First-principles data

BaSr$_{3}$Ca$_{2}$Tc$_{2}$O$_{12}$ (#81) | SevenNet-0 (machine-learned potential) | formation energy: -2.45 eV per atom